Computed values

We ran r²SCAN on MnRuZn$_{2}$ (#139) and found that its mean Bader basin volume V$_{Bader}$ of Mn is 11.4 Å³, its mean Bader basin volume V$_{Bader}$ of Ru is 18.0 Å³ and its mean Bader basin volume V$_{Bader}$ of Zn is 12.6 Å³.

We ran r²SCAN on MgCrON (#123) and found that its mean Bader basin volume V$_{Bader}$ of Mg is 4.2 Å³, its mean Bader basin volume V$_{Bader}$ of Cr is 8.3 Å³, its mean Bader basin volume V$_{Bader}$ of O is 10.9 Å³ and its mean Bader basin volume V$_{Bader}$ of N is 13.6 Å³.

We ran r2SCAN+rVV10 on Rb$_{3}$AuBr$_{6}$ (#71) and found that its mean Bader basin volume V$_{Bader}$ of Rb is 28.7 Å³, its mean Bader basin volume V$_{Bader}$ of Au is 27.3 Å³ and its mean Bader basin volume V$_{Bader}$ of Br is 38.8 Å³.

We ran r2SCAN+U+rVV10 on Cr$_{2}$XeF$_{10}$ (#2) and found that its mean Bader basin volume V$_{Bader}$ of Cr is 6.5 Å³, its mean Bader basin volume V$_{Bader}$ of Xe is 30.7 Å³ and its mean Bader basin volume V$_{Bader}$ of F is 14.2 Å³.

We ran r2SCAN+rVV10 on AgPd$_{4}$Te$_{8}$ (#216) and found that its mean Bader basin volume V$_{Bader}$ of Ag is 24.8 Å³, its mean Bader basin volume V$_{Bader}$ of Pd is 17.9 Å³ and its mean Bader basin volume V$_{Bader}$ of Te is 32.6 Å³.

When Sc$_{3}$AlN (#65) is calculated with r²SCAN, the mean Bader basin volume V$_{Bader}$ of Sc is 12.7 Å³, the mean Bader basin volume V$_{Bader}$ of Al is 33.9 Å³ and the mean Bader basin volume V$_{Bader}$ of N is 14.4 Å³.

We ran r²SCAN on KMo$_{3}$S$_{3}$ (#176) and found that its mean Bader basin volume V$_{Bader}$ of K is 21.4 Å³, its mean Bader basin volume V$_{Bader}$ of Mo is 14.1 Å³ and its mean Bader basin volume V$_{Bader}$ of S is 28.8 Å³.

We ran r²SCAN on SrAu$_{2}$Sn$_{3}$ (#12) and found that its mean Bader basin volume V$_{Bader}$ of Sr is 19.9 Å³, its mean Bader basin volume V$_{Bader}$ of Au is 27.9 Å³ and its mean Bader basin volume V$_{Bader}$ of Sn is 26.6 Å³.

We ran r2SCAN+rVV10 on CsTlSiSe3 (P-1) and found that its mean Bader basin volume V$_{Bader}$ of Cs is 37.9 Å³, its mean Bader basin volume V$_{Bader}$ of Tl is 33.7 Å³, its mean Bader basin volume V$_{Bader}$ of Si is 8.6 Å³ and its mean Bader basin volume V$_{Bader}$ of Se is 38.3 Å³.

We ran r2SCAN+U on K$_{3}$Mn$_{2}$Cl$_{2}$F$_{5}$ (#139) and found that its mean Bader basin volume V$_{Bader}$ of K is 19.0 Å³, its mean Bader basin volume V$_{Bader}$ of Mn is 10.0 Å³, its mean Bader basin volume V$_{Bader}$ of Cl is 32.3 Å³ and its mean Bader basin volume V$_{Bader}$ of F is 15.0 Å³.

When SiO$_{2}$ (#14) is calculated with r²SCAN, the mean Bader basin volume V$_{Bader}$ of Si is 2.7 Å³ and the mean Bader basin volume V$_{Bader}$ of O is 18.9 Å³.

We ran r²SCAN on Ca$_{5}$Pb$_{3}$ (#193) and found that its mean Bader basin volume V$_{Bader}$ of Ca is 17.3 Å³ and its mean Bader basin volume V$_{Bader}$ of Pb is 59.6 Å³.

We ran r2SCAN+rVV10 on K$_{2}$NaScCl$_{6}$ (#14) and found that its mean Bader basin volume V$_{Bader}$ of K is 21.2 Å³, its mean Bader basin volume V$_{Bader}$ of Na is 8.8 Å³, its mean Bader basin volume V$_{Bader}$ of Sc is 9.5 Å³ and its mean Bader basin volume V$_{Bader}$ of Cl is 33.0 Å³.

When Ti$_{5}$Sb$_{3}$Se (#193) is calculated with r²SCAN, the mean Bader basin volume V$_{Bader}$ of Ti is 11.9 Å³, the mean Bader basin volume V$_{Bader}$ of Sb is 28.5 Å³ and the mean Bader basin volume V$_{Bader}$ of Se is 20.5 Å³.

When Sr6CaHf(BO3)6 (R-3) is calculated with r²SCAN, the mean Bader basin volume V$_{Bader}$ of Sr is 16.6 Å³, the mean Bader basin volume V$_{Bader}$ of Ca is 11.8 Å³, the mean Bader basin volume V$_{Bader}$ of Hf is 9.7 Å³, the mean Bader basin volume V$_{Bader}$ of B is 1.6 Å³ and the mean Bader basin volume V$_{Bader}$ of O is 15.4 Å³.

When Co$_{5}$Ni$_{2}$Pt (#59) is calculated with r²SCAN, the mean Bader basin volume V$_{Bader}$ of Co is 10.5 Å³, the mean Bader basin volume V$_{Bader}$ of Ni is 10.6 Å³ and the mean Bader basin volume V$_{Bader}$ of Pt is 16.6 Å³.